First-principles data

Formula; Symmetry; Functional; Remark; Formation energy [eV/atom]
rhombohedral AlBNSb; R3m; r2SCAN; -; 0.0
trigonal Rb2ZnNiCl6; P-3m1; r2SCAN; -; -1.6
tetragonal NaMn2InTe4; I-42m; PBEsol; doubtful: it includes the strain energy of another functional's geometry; -0.2
hexagonal AuAg2Sb; P-6m2; PBEsol; -; 0.1